With PET-OMAD-S (machine-learned potential), we obtain for neutral hafnium on the rhodium site in Hf3Rh2Al3 (space group #189) (24-atom simulation cell, with respect to the elemental phases) a defect formation energy of 3.58 eV.
Calculations on Sr5Mg (space group #155) with PBEsol yield an enthalpy of formation of 0.05 eV per atom.
Calculations on HfFe4Ni (space group #216) with PBEsol yield a transverse wave speed cT in a polycrystalline solid of 3.080 km s⁻¹ and a ΘD (elastic) of 442.8 K.
With r2SCAN+D3(BJ)-ATM, we obtain for a CuGa2AsSe2(010) slab (space group #36) (10.3-Å-thick slab) a calculated minimum direct energy gap of 1.143 eV.
Calculations on tungsten on the niobium site in NiNbP2 (space group #194) (1 in every 8 substituted) with r2SCAN yield a substitutional energy of 1.10 eV.
With r2SCAN, we obtain for a Li2CdGeS4(110) slab (space group #31) (10.2-Å-thick slab) an electron affinity of 3.05 eV.
With LDA, we obtain for KGeVCl6 (space group #149) (remark: doubtful: it includes the strain energy of another functional's geometry) an enthalpy of formation of -1.41 eV per atom.
With PBEsol, we obtain for the (100) surface of Fe2B (space group I4/mcm) (10.0 Å film) a surface energy γ of 3.75 J/m2.
Calculations on titanium on the vanadium site (site 4 of 4) in Ba8V7O22 (space group #166) (1 in every 7 substituted) with r2SCAN (remark: doubtful: the average over energy may be far from the value at the Fermi level itself, and can even change the other way) yield a DOS within ~0.4 eV of EF of 0.145 states/eV per atom.
Calculations on iron indium selenide (FeIn2Se4) (space group #121) with PET-OMat-S (machine-learned potential) yield an elastic stiffness constant C44 of 21.75 GPa, a ν_VRH of 0.263, a longitudinal acoustic velocity (polycrystalline average) of 3.065 km s⁻¹, a transverse wave speed cT in a polycrystalline solid of 1.739 km s⁻¹ and a ΘD (elastic) of 188.3 K.
Calculations on MgSnO3 (space group Cmcm) with HSE06 yield a calculated bandgap of 3.82 eV. Measurements on MgSnO3 (phase not stated) find an optical gap of 3.38 eV (film, direct allowed, spray-deposited from 1:1 Mg:Sn solution, annealed at 500 C, Tauc plot).
With vdW-DF-C09, we obtain for a neutral oxygen vacancy defect (site 6 of 8) in Ti3SiO8 (space group #8) (36-atom simulation cell, with respect to the elemental phases) (remark: doubtful: it includes the strain energy of another functional's geometry) a defect formation energy of 5.69 eV.
Calculations on a Ba3Cu2O5(010) slab (space group #71) (6.1-Å-thick slab) with HSE12s+SOC yield a calculated minimum direct energy gap of 1.132 eV.
Calculations on NiCu2Ru6 (space group #71) with PBEsol yield an enthalpy of formation of 0.14 eV per atom.
With HSE06, we obtain for YbScBi4O8I2 (space group #139) a DOS within ~0.4 eV of EF of 0.271 states/eV per atom.
With HSE06, we obtain for Mg2ZnTe3 (space group #9) a calculated bandgap of 2.85 eV.
With r2SCAN, we obtain for IrPtSn4 (space group #123) an enthalpy of formation of -0.39 eV per atom.
With HISS, we obtain for W substituting for Mo in A15 Mo3Ge (space group Pm-3n) (8.33% W) a DOS within ~0.4 eV of EF of 0.382 states/eV per atom.
Calculations on the (110) surface of Pb2Sn2S3Se (space group P4mm) (11.7 Å film) with PBEsol yield a surface energy γ of 0.18 J/m2.
With HSE06, we obtain for an Ag4Cu(110) slab (space group #123) (8.1-Å-thick slab) (remark: doubtful: it includes the strain energy of another functional's geometry) a surface energy γ of 0.90 J/m2.
With r2SCAN, we obtain for the (11-20) surface of YScAu2Ga2 (space group P-3m1) (8.8 Å film) a mean nearest-neighbour (NN) spacing of 2.692 Å, a film thickness (nucleus to nucleus) of 7.116 Å and a shortest interatomic contact of 2.528 Å.
With HISS, we obtain for a TaRu5Si4(110) slab (space group #123) (8.2-Å-thick slab) an electron work function of 4.89 eV.
Calculations on Pt6Cu5As (space group #71) with r2SCAN yield a DOS within ~0.4 eV of EF of 0.437 states/eV per atom.
With PBEsol, we obtain for K2Cd2STe2 (space group C2/m) a B0 of 19 GPa.